crystal; space group; case; experimental value; theory; remark; result
CoCu5Sn6; P-3m1; +2% uniaxial strain along [1-100]; -; PBE; -; cell volume per atom 19.0 A^3/atom
Ga3PAs2; Cm; uniaxial strain ∥ [010]: -1%; -; MACE-MPA-0 (machine-learned potential); -; min. optical phonon freq. at Γ (imag. as negative) 69.67 cm^-1
Zr2Ti2Hf3Si5; C2; P = 6 GPa; -; r2SCAN; -; "lattice parameter a 9.416 Å; b 8.394 Å; unit-cell parameter c 5.121 Å; volumetric mass density 7.829 g cm⁻³; mean nearest-neighbor separation 2.688 Å; shortest bond length from Si to its first coordination sphere 2.620 Å"
CsRbMg2Cl6; P-6m2; (0001) in-plane biaxial strain of -3%; -; MACE-MPA-0 (machine-learned potential); -; cell volume per atom 27.7 A^3/atom
Hf2ZrS6; -; free-standing 2D crystal, +2% in-plane biaxial strain; -; rev-vdW-DF2; -; direction-averaged hole mass mh (harmonic mean) 0.264 m_0
ordered Ga0.375Al0.625N; P3m1; P3m1 configuration, 25% heteroatomic pairs; -; r2SCAN; -; theoretical Eg^dir 3.392 eV
AlB3N3P; Imm2; -; -; HSE06@PBE; -; theoretical band gap 1.90 eV
YIn2Al2N5; Cm; -; -; mBJ; -; theoretical Eg^dir 2.280 eV
GST124; R3m; -; GeSb2Te4 (layered tetradymite-like, R-3m): formation enthalpy = -79.14 kJ/mol (298 K, silver-saturated, extrapolated from 455-505 K, EMF of galvanic cells); LDA; doubtful: it includes the strain energy of another functional's geometry; formation energy from the elements -0.08 eV atom⁻¹
GaLuO3; R32; -; -; PBEsol; -; direction-averaged hole mass mh (harmonic mean) 1.942 m_0
RuNiSi4; P4/mmm; -; -; r2SCAN; -; DOS near EF (about ±0.2 eV) 0.347 states/eV per atom
ZrCr6GaSn5; P-6m2; -; -; PBE; -; magnetization M 0.00 Bohr magnetons per atom